* Sr2AgAuO4 in C2/m, No. 12: PBEsol shear sound speed (polycrystalline) 2.188 km/s, elastic Debye temperature θD 294.0 K
* TiTaGe2 in Pmmm, No. 47: PBEsol shear sound speed (polycrystalline) 2.644 km/s, elastic Debye temperature θD 349.3 K
* SnGeSi4 in I-4m2, No. 119: GAM shear sound speed (polycrystalline) 3.917 km/s, elastic Debye temperature θD 452.6 K
* MgY3O in Pm-3m, No. 221: PBEsol shear sound speed (polycrystalline) 3.289 km/s, elastic Debye temperature θD 387.6 K
* ordered Hf0.5Zr0.5Zn in P4/mmm, No. 123: HISS shear sound speed (polycrystalline) 2.610 km/s, elastic Debye temperature θD 329.4 K
* ordered Hf0.25Zr1.75Si in Amm2, No. 38: PET-MAD-S 1.6 (machine-learned potential) shear sound speed (polycrystalline) 3.414 km/s, elastic Debye temperature θD 418.1 K
* NaLi2Zr3Rh3Sn3 in Imm2, No. 44: HISS shear sound speed (polycrystalline) 3.097 km/s, elastic Debye temperature θD 400.4 K
* AcLaTl2Se2S2 in P2/m, No. 10: MACE-MPA-0 (machine-learned potential) shear sound speed (polycrystalline) 1.677 km/s, elastic Debye temperature θD 174.4 K